Relaxed structures from a DFT study of a neutral Ga atom on Si's site in clean Si(001)-2×1, strained by +3.0% in its plane

They can include metastable forms and reference structures, such as a clean host or a free molecule. Learned potentials proposed many of the starting structures, and made any amorphous part.

A slab (GaH32Si223, net moment 1 μB), relaxed in r2SCAN+rVV10 with the first 64 atoms held:
256
Lattice="15.836 0 0 0 15.836 0 0 0 30" pbc="T T F"
H 1.154 1.98 6
H 2.805 1.98 6
H 5.113 1.98 6
H 6.764 1.98 6
H 9.072 1.98 6
H 10.723 1.98 6
H 13.031 1.98 6
H 14.682 1.98 6
H 1.154 5.939 6
H 2.805 5.939 6
H 5.113 5.939 6
H 6.764 5.939 6
H 9.072 5.939 6
H 10.723 5.939 6
H 13.031 5.939 6
H 14.682 5.939 6
H 1.154 9.898 6
H 2.805 9.898 6
H 5.113 9.898 6
H 6.764 9.898 6
H 9.072 9.898 6
H 10.723 9.898 6
H 13.031 9.898 6
H 14.682 9.898 6
H 1.154 13.857 6
H 2.805 13.857 6
H 5.113 13.857 6
H 6.764 13.857 6
H 9.072 13.857 6
H 10.723 13.857 6
H 13.031 13.857 6
H 14.682 13.857 6
Si 0 1.98 6.942
Si 3.959 1.98 6.942
Si 7.918 1.98 6.942
Si 11.877 1.98 6.942
Si 0 5.939 6.942
Si 3.959 5.939 6.942
Si 7.918 5.939 6.942
Si 11.877 5.939 6.942
Si 0 9.898 6.942
Si 3.959 9.898 6.942
Si 7.918 9.898 6.942
Si 11.877 9.898 6.942
Si 0 13.857 6.942
Si 3.959 13.857 6.942
Si 7.918 13.857 6.942
Si 11.877 13.857 6.942
Si 0 0 8.273
Si 3.959 0 8.273
Si 7.918 0 8.273
Si 11.877 0 8.273
Si 0 3.959 8.273
Si 3.959 3.959 8.273
Si 7.918 3.959 8.273
Si 11.877 3.959 8.273
Si 0 7.918 8.273
Si 3.959 7.918 8.273
Si 7.918 7.918 8.273
Si 11.877 7.918 8.273
Si 0 11.877 8.273
Si 3.959 11.877 8.273
Si 7.918 11.877 8.273
Si 11.877 11.877 8.273
Si 1.98 0 9.598
Si 5.939 0 9.604
Si 9.898 0 9.598
Si 13.857 0 9.604
Si 1.979 3.959 9.597
Si 5.939 3.959 9.604
Si 9.897 3.959 9.597
Si 13.856 3.959 9.604
Si 1.98 7.918 9.597
Si 5.939 7.918 9.604
Si 9.898 7.918 9.597
Si 13.857 7.918 9.604
Si 1.979 11.877 9.598
Si 5.939 11.877 9.604
Si 9.897 11.877 9.597
Si 13.856 11.877 9.604
Si 1.98 1.98 10.923
Si 5.939 1.98 10.935
Si 9.897 1.981 10.923
Si 13.856 1.98 10.935
Si 1.979 5.939 10.922
Si 5.938 5.939 10.935
Si 9.897 5.938 10.923
Si 13.856 5.939 10.935
Si 1.98 9.897 10.922
Si 5.939 9.897 10.935
Si 9.897 9.897 10.922
Si 13.856 9.897 10.934
Si 1.979 13.857 10.923
Si 5.939 13.856 10.935
Si 9.898 13.856 10.922
Si 13.856 13.856 10.934
Si 0.007 1.98 12.257
Si 3.952 1.981 12.257
Si 7.925 1.98 12.257
Si 11.87 1.981 12.257
Si 0.008 5.939 12.256
Si 3.951 5.938 12.256
Si 7.925 5.938 12.257
Si 11.869 5.939 12.257
Si 0.007 9.896 12.256
Si 3.951 9.897 12.256
Si 7.926 9.896 12.256
Si 11.869 9.897 12.256
Si 0.006 13.856 12.257
Si 3.953 13.857 12.257
Si 7.927 13.856 12.257
Si 11.869 13.856 12.256
Si 0.005 0 13.584
Si 3.949 0.001 13.585
Si 7.928 0 13.585
Si 11.863 0.001 13.583
Si 0.013 3.96 13.585
Si 3.951 3.96 13.586
Si 7.929 3.96 13.586
Si 11.87 3.96 13.587
Si 0.008 7.918 13.585
Si 3.946 7.918 13.585
Si 7.926 7.917 13.586
Si 11.863 7.918 13.584
Si 0.012 11.875 13.584
Si 3.951 11.877 13.584
Si 7.932 11.875 13.584
Si 11.868 11.876 13.585
Si 1.976 0 14.931
Si 5.94 0.001 14.891
Si 9.896 0.001 14.937
Si 13.85 0.001 14.889
Si 1.982 3.96 14.938
Si 5.94 3.961 14.893
Si 9.9 3.961 14.937
Si 13.862 3.962 14.891
Si 1.976 7.918 14.938
Si 5.934 7.917 14.889
Si 9.895 7.917 14.939
Si 13.852 7.918 14.888
Si 1.982 11.875 14.935
Si 5.942 11.875 14.886
Si 9.901 11.875 14.938
Si 13.859 11.874 14.888
Si 5.941 1.981 16.211
Si 13.856 1.981 16.207
Si 5.937 5.941 16.211
Si 13.855 5.942 16.209
Si 5.937 9.897 16.204
Si 13.854 9.895 16.208
Si 5.941 13.854 16.203
Si 13.856 13.854 16.204
Si 1.978 1.976 16.271
Si 9.9 1.982 16.275
Si 1.98 5.94 16.279
Si 9.897 5.938 16.279
Si 1.98 9.897 16.277
Si 9.896 9.896 16.279
Si 1.979 13.858 16.269
Si 9.899 13.856 16.274
Si 3.992 1.973 17.566
Si 7.887 1.987 17.574
Si 11.914 1.989 17.57
Si 15.8 1.975 17.566
Si 3.995 5.942 17.576
Si 7.88 5.941 17.573
Si 11.914 5.937 17.573
Si 15.798 5.941 17.571
Si 3.998 9.898 17.569
Si 7.877 9.894 17.568
Si 11.913 9.891 17.575
Si 15.797 9.897 17.568
Si 3.996 13.855 17.559
Si 7.883 13.852 17.567
Si 11.915 13.854 17.568
Si 15.8 13.86 17.563
Si 7.885 -0.001 18.887
Si 11.948 0.005 18.883
Si 3.987 3.952 18.889
Si 7.862 3.968 18.909
Si 11.91 3.965 18.911
Si 15.767 3.954 18.888
Si 4.025 7.926 18.906
Si 7.882 7.919 18.901
Si 11.934 7.912 18.907
Si 15.804 7.922 18.903
Si 3.993 11.883 18.888
Si 7.849 11.87 18.896
Si 11.908 11.873 18.901
Si 15.776 11.882 18.887
Si 4.02 15.826 18.894
Si 15.805 15.831 18.901
Si 9.924 0.001 20.089
Si 1.952 3.955 20.099
Si 9.883 3.986 20.145
Si 2.001 7.922 20.129
Si 9.909 7.921 20.128
Si 1.962 11.88 20.105
Si 9.872 11.862 20.119
Si 2.002 15.831 20.125
Si 13.874 0.008 20.329
Si 13.845 3.95 20.337
Si 5.911 3.951 20.325
Si 5.963 7.921 20.346
Si 13.874 7.908 20.334
Si 5.912 11.883 20.329
Si 13.846 11.885 20.323
Si 5.96 15.832 20.324
Si 1.975 1.985 21.397
Si 9.926 1.976 21.392
Si 1.975 5.929 21.394
Si 1.998 9.919 21.412
Si 9.86 9.889 21.433
Si 1.999 13.839 21.413
Si 9.901 13.861 21.382
Si 9.884 5.963 21.462
Si 5.919 1.97 21.696
Si 13.863 1.973 21.723
Si 5.913 5.919 21.697
Si 13.886 5.926 21.711
Si 5.947 9.917 21.708
Si 13.856 9.903 21.682
Si 5.952 13.862 21.706
Si 13.836 13.865 21.696
Si 3.83 1.889 22.909
Si 11.756 1.885 22.906
Si 8.027 1.978 22.873
Si 0.128 2.083 22.916
Si 0.137 5.824 22.917
Si 7.969 5.882 22.932
Si 3.827 6.017 22.901
Si 11.807 5.974 22.923
Si 3.861 9.814 22.902
Si 11.788 9.845 22.908
Si 0.099 9.911 22.888
Si 8.005 10.039 22.947
Si 0.093 13.849 22.887
Si 8.052 13.771 22.905
Si 3.862 13.947 22.907
Si 11.747 13.949 22.904
Si 1.029 0.033 23.608
Si 2.95 3.954 23.605
Si 1.03 7.883 23.601
Si 10.846 11.886 23.613
Si 8.964 15.802 23.618
Ga 8.768 7.953 23.815
Si 3.178 11.879 23.753
Si 8.78 3.929 23.924
Si 11.081 3.939 23.856
Si 0.831 11.882 23.97
Si 11.187 7.914 24.111
Si 3.255 7.916 24.238
Si 3.254 -0.001 24.256
Si 0.728 3.953 24.283
Si 8.627 11.913 24.27
Si 11.184 15.83 24.26

A slab (GaH32Si223, net moment 1 μB), relaxed in r2SCAN+rVV10 with the first 64 atoms held:
256
Lattice="15.836 0 0 0 15.836 0 0 0 30" pbc="T T F"
H 1.154 1.98 6
H 2.805 1.98 6
H 5.113 1.98 6
H 6.764 1.98 6
H 9.072 1.98 6
H 10.723 1.98 6
H 13.031 1.98 6
H 14.682 1.98 6
H 1.154 5.939 6
H 2.805 5.939 6
H 5.113 5.939 6
H 6.764 5.939 6
H 9.072 5.939 6
H 10.723 5.939 6
H 13.031 5.939 6
H 14.682 5.939 6
H 1.154 9.898 6
H 2.805 9.898 6
H 5.113 9.898 6
H 6.764 9.898 6
H 9.072 9.898 6
H 10.723 9.898 6
H 13.031 9.898 6
H 14.682 9.898 6
H 1.154 13.857 6
H 2.805 13.857 6
H 5.113 13.857 6
H 6.764 13.857 6
H 9.072 13.857 6
H 10.723 13.857 6
H 13.031 13.857 6
H 14.682 13.857 6
Si 0 1.98 6.942
Si 3.959 1.98 6.942
Si 7.918 1.98 6.942
Si 11.877 1.98 6.942
Si 0 5.939 6.942
Si 3.959 5.939 6.942
Si 7.918 5.939 6.942
Si 11.877 5.939 6.942
Si 0 9.898 6.942
Si 3.959 9.898 6.942
Si 7.918 9.898 6.942
Si 11.877 9.898 6.942
Si 0 13.857 6.942
Si 3.959 13.857 6.942
Si 7.918 13.857 6.942
Si 11.877 13.857 6.942
Si 0 0 8.273
Si 3.959 0 8.273
Si 7.918 0 8.273
Si 11.877 0 8.273
Si 0 3.959 8.273
Si 3.959 3.959 8.273
Si 7.918 3.959 8.273
Si 11.877 3.959 8.273
Si 0 7.918 8.273
Si 3.959 7.918 8.273
Si 7.918 7.918 8.273
Si 11.877 7.918 8.273
Si 0 11.877 8.273
Si 3.959 11.877 8.273
Si 7.918 11.877 8.273
Si 11.877 11.877 8.273
Si 1.979 0 9.598
Si 5.939 0 9.604
Si 9.897 0 9.597
Si 13.856 0 9.604
Si 1.98 3.959 9.598
Si 5.939 3.959 9.604
Si 9.898 3.96 9.597
Si 13.856 3.959 9.604
Si 1.979 7.918 9.597
Si 5.938 7.918 9.604
Si 9.897 7.918 9.597
Si 13.856 7.918 9.604
Si 1.98 11.877 9.598
Si 5.939 11.877 9.604
Si 9.898 11.876 9.597
Si 13.856 11.876 9.604
Si 1.979 1.979 10.923
Si 5.939 1.98 10.935
Si 9.898 1.98 10.922
Si 13.856 1.98 10.934
Si 1.979 5.939 10.922
Si 5.939 5.939 10.935
Si 9.898 5.939 10.923
Si 13.857 5.939 10.935
Si 1.98 9.897 10.922
Si 5.939 9.897 10.935
Si 9.898 9.897 10.923
Si 13.857 9.897 10.935
Si 1.979 13.857 10.923
Si 5.939 13.856 10.934
Si 9.898 13.856 10.922
Si 13.856 13.856 10.934
Si 0.006 1.98 12.257
Si 3.953 1.98 12.256
Si 7.926 1.98 12.256
Si 11.869 1.98 12.256
Si 0.008 5.939 12.257
Si 3.952 5.94 12.256
Si 7.925 5.939 12.257
Si 11.87 5.94 12.257
Si 0.008 9.897 12.257
Si 3.951 9.897 12.256
Si 7.925 9.897 12.257
Si 11.87 9.897 12.257
Si 0.006 13.855 12.256
Si 3.953 13.856 12.256
Si 7.926 13.855 12.256
Si 11.869 13.856 12.256
Si 0.008 0 13.583
Si 3.953 0 13.584
Si 7.932 0 13.582
Si 11.868 0 13.584
Si 0.008 3.96 13.586
Si 3.946 3.961 13.584
Si 7.927 3.96 13.585
Si 11.864 3.96 13.584
Si 0.014 7.918 13.585
Si 3.952 7.918 13.587
Si 7.929 7.918 13.586
Si 11.871 7.918 13.587
Si 0.008 11.876 13.586
Si 3.946 11.876 13.584
Si 7.927 11.875 13.585
Si 11.864 11.877 13.584
Si 1.98 0 14.928
Si 5.946 0 14.888
Si 9.9 0 14.937
Si 13.855 0 14.891
Si 1.977 3.959 14.937
Si 5.935 3.961 14.888
Si 9.895 3.961 14.938
Si 13.852 3.961 14.889
Si 1.983 7.918 14.939
Si 5.941 7.918 14.894
Si 9.9 7.918 14.937
Si 13.863 7.918 14.892
Si 1.977 11.877 14.937
Si 5.936 11.875 14.888
Si 9.895 11.875 14.938
Si 13.852 11.875 14.889
Si 5.94 1.982 16.203
Si 13.853 1.982 16.207
Si 5.939 5.937 16.212
Si 13.858 5.938 16.21
Si 5.939 9.899 16.212
Si 13.858 9.898 16.209
Si 5.94 13.854 16.203
Si 13.853 13.854 16.207
Si 1.978 1.975 16.269
Si 9.897 1.98 16.275
Si 1.981 5.938 16.278
Si 9.899 5.941 16.278
Si 1.981 9.898 16.278
Si 9.899 9.895 16.278
Si 1.978 13.861 16.269
Si 9.897 13.856 16.275
Si 3.994 1.972 17.559
Si 7.881 1.985 17.567
Si 11.91 1.986 17.572
Si 15.799 1.978 17.564
Si 3.996 5.935 17.575
Si 7.883 5.942 17.574
Si 11.915 5.946 17.572
Si 15.801 5.936 17.571
Si 3.996 9.9 17.575
Si 7.883 9.895 17.574
Si 11.915 9.889 17.572
Si 15.801 9.901 17.571
Si 11.91 13.85 17.572
Si 3.994 13.863 17.559
Si 7.881 13.851 17.568
Si 15.799 13.859 17.564
Si 3.994 0 18.895
Si 7.84 0 18.883
Si 11.909 0 18.892
Si 15.772 0 18.891
Si 4.017 3.941 18.889
Si 15.808 3.95 18.896
Si 7.889 3.964 18.903
Si 11.938 3.971 18.9
Si 3.995 7.918 18.902
Si 7.856 7.918 18.908
Si 11.913 7.918 18.912
Si 15.768 7.918 18.893
Si 4.016 11.894 18.889
Si 7.889 11.872 18.903
Si 11.938 11.865 18.9
Si 15.808 11.887 18.896
Si 1.96 0.001 20.108
Si 9.864 0.001 20.085
Si 2.002 3.951 20.124
Si 9.921 3.975 20.134
Si 1.955 7.919 20.105
Si 9.878 7.918 20.134
Si 2.002 11.886 20.124
Si 9.921 11.861 20.134
Si 5.918 0 20.338
Si 13.837 0 20.33
Si 5.95 3.945 20.318
Si 13.88 3.963 20.324
Si 5.922 7.918 20.346
Si 13.846 7.917 20.344
Si 5.95 11.89 20.318
Si 13.88 11.872 20.324
Si 1.997 1.961 21.414
Si 9.894 1.971 21.389
Si 1.977 5.941 21.395
Si 1.977 9.896 21.396
Si 1.998 13.877 21.414
Si 9.895 13.866 21.389
Si 9.916 5.955 21.453
Si 9.915 9.882 21.453
Si 5.956 1.979 21.712
Si 13.835 1.985 21.692
Si 5.906 5.911 21.689
Si 13.878 5.928 21.71
Si 5.905 9.924 21.689
Si 13.878 9.908 21.71
Si 5.956 13.857 21.711
Si 13.836 13.85 21.692
Si 8.051 1.85 22.922
Si 0.089 1.975 22.886
Si 3.864 2.077 22.91
Si 11.75 2.064 22.907
Si 3.824 5.843 22.906
Si 7.965 5.884 22.921
Si 11.801 5.887 22.926
Si 0.133 6.043 22.91
Si 0.133 9.791 22.912
Si 11.801 9.948 22.926
Si 3.824 9.993 22.906
Si 7.965 9.951 22.921
Si 3.864 13.759 22.91
Si 11.751 13.773 22.906
Si 0.091 13.859 22.886
Si 8.051 13.986 22.921
Si 10.869 0 23.627
Si 8.966 3.893 23.59
Si 1.029 3.992 23.609
Si 2.954 7.918 23.591
Si 1.029 11.841 23.611
Si 8.964 11.941 23.589
Si 3.16 0 23.703
Ga 8.898 7.917 23.776
Si 0.824 -0.001 23.954
Si 11.289 7.918 24.009
Si 11.184 3.964 24.231
Si 11.183 11.872 24.227
Si 8.64 0 24.307
Si 3.254 3.959 24.269
Si 0.734 7.917 24.273
Si 3.255 11.877 24.27

A slab (GaH32Si223, net moment 3 μB), relaxed in r2SCAN+rVV10 with the first 64 atoms held:
256
Lattice="15.836 0 0 0 15.836 0 0 0 30" pbc="T T F"
H 1.154 1.98 6
H 2.805 1.98 6
H 5.113 1.98 6
H 6.764 1.98 6
H 9.072 1.98 6
H 10.723 1.98 6
H 13.031 1.98 6
H 14.682 1.98 6
H 1.154 5.939 6
H 2.805 5.939 6
H 5.113 5.939 6
H 6.764 5.939 6
H 9.072 5.939 6
H 10.723 5.939 6
H 13.031 5.939 6
H 14.682 5.939 6
H 1.154 9.898 6
H 2.805 9.898 6
H 5.113 9.898 6
H 6.764 9.898 6
H 9.072 9.898 6
H 10.723 9.898 6
H 13.031 9.898 6
H 14.682 9.898 6
H 1.154 13.857 6
H 2.805 13.857 6
H 5.113 13.857 6
H 6.764 13.857 6
H 9.072 13.857 6
H 10.723 13.857 6
H 13.031 13.857 6
H 14.682 13.857 6
Si 0 1.98 6.942
Si 3.959 1.98 6.942
Si 7.918 1.98 6.942
Si 11.877 1.98 6.942
Si 0 5.939 6.942
Si 3.959 5.939 6.942
Si 7.918 5.939 6.942
Si 11.877 5.939 6.942
Si 0 9.898 6.942
Si 3.959 9.898 6.942
Si 7.918 9.898 6.942
Si 11.877 9.898 6.942
Si 0 13.857 6.942
Si 3.959 13.857 6.942
Si 7.918 13.857 6.942
Si 11.877 13.857 6.942
Si 0 0 8.273
Si 3.959 0 8.273
Si 7.918 0 8.273
Si 11.877 0 8.273
Si 0 3.959 8.273
Si 3.959 3.959 8.273
Si 7.918 3.959 8.273
Si 11.877 3.959 8.273
Si 0 7.918 8.273
Si 3.959 7.918 8.273
Si 7.918 7.918 8.273
Si 11.877 7.918 8.273
Si 0 11.877 8.273
Si 3.959 11.877 8.273
Si 7.918 11.877 8.273
Si 11.877 11.877 8.273
Si 1.98 -0.001 9.598
Si 5.939 0 9.604
Si 9.898 0 9.598
Si 13.856 0 9.604
Si 1.98 3.959 9.597
Si 5.939 3.959 9.604
Si 9.897 3.959 9.597
Si 13.856 3.959 9.604
Si 1.98 7.918 9.597
Si 5.939 7.918 9.604
Si 9.898 7.918 9.597
Si 13.856 7.918 9.604
Si 1.98 11.877 9.597
Si 5.939 11.877 9.604
Si 9.897 11.877 9.597
Si 13.856 11.877 9.604
Si 1.98 1.98 10.922
Si 5.939 1.98 10.934
Si 9.897 1.98 10.922
Si 13.856 1.98 10.935
Si 1.98 5.939 10.922
Si 5.939 5.939 10.934
Si 9.897 5.938 10.922
Si 13.856 5.939 10.935
Si 1.98 9.898 10.922
Si 5.94 9.897 10.934
Si 9.897 9.897 10.922
Si 13.856 9.897 10.935
Si 1.98 13.855 10.924
Si 5.94 13.856 10.935
Si 9.897 13.856 10.922
Si 13.855 13.856 10.935
Si 0.008 1.98 12.256
Si 3.953 1.981 12.256
Si 7.925 1.98 12.257
Si 11.869 1.981 12.257
Si 0.007 5.94 12.256
Si 3.952 5.94 12.256
Si 7.925 5.939 12.257
Si 11.869 5.939 12.257
Si 0.007 9.897 12.255
Si 3.953 9.898 12.256
Si 7.926 9.896 12.256
Si 11.869 9.898 12.256
Si 0.005 13.854 12.256
Si 3.954 13.856 12.258
Si 7.927 13.856 12.258
Si 11.867 13.856 12.257
Si 3.95 0.001 13.584
Si 7.928 0 13.585
Si 11.863 0 13.583
Si 0.012 3.96 13.583
Si 3.951 3.961 13.584
Si 7.929 3.96 13.585
Si 11.869 3.961 13.586
Si 0.008 7.919 13.585
Si 3.948 7.919 13.585
Si 7.927 7.918 13.586
Si 11.863 7.919 13.585
Si 0.008 11.874 13.586
Si 3.954 11.875 13.586
Si 7.933 11.875 13.585
Si 11.866 11.876 13.587
Si 0.01 15.834 13.582
Si 1.979 -0.001 14.933
Si 5.939 0.001 14.89
Si 9.895 0.002 14.938
Si 13.854 -0.002 14.883
Si 1.982 3.961 14.933
Si 5.939 3.961 14.891
Si 9.899 3.961 14.936
Si 13.86 3.961 14.89
Si 1.978 7.921 14.936
Si 5.937 7.918 14.891
Si 9.895 7.917 14.94
Si 13.852 7.919 14.887
Si 1.981 11.878 14.931
Si 5.947 11.873 14.892
Si 9.899 11.873 14.942
Si 13.854 11.871 14.894
Si 5.94 1.982 16.209
Si 13.858 1.976 16.2
Si 5.937 5.941 16.211
Si 13.855 5.944 16.206
Si 5.945 9.894 16.214
Si 13.845 9.89 16.216
Si 5.944 13.855 16.204
Si 13.86 13.857 16.202
Si 1.979 1.981 16.268
Si 9.898 1.984 16.276
Si 1.978 5.941 16.273
Si 9.896 5.937 16.279
Si 1.977 9.904 16.271
Si 9.895 9.893 16.285
Si 1.985 13.855 16.271
Si 9.9 13.856 16.275
Si 3.991 1.98 17.563
Si 7.883 1.991 17.575
Si 11.918 1.983 17.563
Si 15.8 1.98 17.561
Si 3.991 5.945 17.57
Si 7.88 5.939 17.574
Si 11.913 5.937 17.57
Si 15.799 5.944 17.566
Si 3.994 9.906 17.561
Si 7.884 9.886 17.588
Si 11.902 9.881 17.591
Si 15.796 9.901 17.564
Si 4.003 13.853 17.565
Si 7.884 13.855 17.569
Si 11.919 13.856 17.563
Si 15.805 13.858 17.561
Si 7.888 0.005 18.888
Si 11.946 0.004 18.884
Si 3.987 3.958 18.889
Si 7.854 3.969 18.913
Si 11.918 3.96 18.894
Si 15.764 3.96 18.884
Si 4.006 7.937 18.889
Si 7.878 7.901 18.923
Si 11.91 7.892 18.93
Si 15.797 7.927 18.894
Si 4.006 11.878 18.9
Si 7.863 11.876 18.9
Si 11.915 11.878 18.894
Si 15.779 11.882 18.889
Si 4.021 15.832 18.888
Si 15.813 15.834 18.889
Si 2.006 0 20.121
Si 1.948 3.959 20.093
Si 9.893 3.968 20.118
Si 1.988 7.927 20.122
Si 1.968 11.879 20.106
Si 9.888 11.87 20.115
Si 9.923 15.829 20.104
Si 9.888 7.86 20.187
Si 5.958 0.01 20.315
Si 13.887 0.011 20.313
Si 5.903 3.976 20.335
Si 13.843 3.964 20.337
Si 5.929 7.916 20.325
Si 13.872 7.91 20.329
Si 5.935 11.875 20.346
Si 13.847 11.885 20.325
Si 1.983 1.989 21.393
Si 9.954 1.98 21.372
Si 1.942 5.933 21.383
Si 2.002 9.918 21.414
Si 9.924 9.892 21.404
Si 2.007 13.842 21.407
Si 9.934 13.85 21.397
Si 9.919 5.859 21.533
Si 5.92 1.986 21.689
Si 13.886 1.977 21.699
Si 13.886 5.945 21.719
Si 5.833 5.954 21.7
Si 5.953 9.886 21.713
Si 13.854 9.898 21.681
Si 5.944 13.876 21.695
Si 13.853 13.876 21.683
Si 3.834 1.898 22.911
Si 11.793 1.914 22.883
Si 8.04 2.005 22.853
Si 0.135 2.086 22.908
Si 0.125 5.831 22.916
Si 3.77 6.035 22.887
Si 11.827 6.012 22.949
Si 3.862 9.806 22.914
Si 11.782 9.827 22.895
Si 0.096 9.911 22.883
Si 8.06 9.949 22.91
Si 0.103 13.855 22.879
Si 8.044 13.853 22.884
Si 3.863 13.954 22.909
Si 11.777 13.972 22.899
Ga 7.796 6.009 23.089
Si 1.036 0.037 23.605
Si 9.046 0.022 23.566
Si 2.937 3.96 23.601
Si 8.913 4.034 23.636
Si 1.021 7.888 23.606
Si 9.013 7.945 23.663
Si 3.184 11.881 23.747
Si 11.068 11.901 23.73
Si 11.206 3.952 23.897
Si 0.835 11.883 23.958
Si 8.79 11.91 23.969
Si 11.241 7.941 24.221
Si 3.26 0.007 24.26
Si 11.247 0.03 24.252
Si 0.718 3.955 24.277
Si 3.24 7.917 24.258
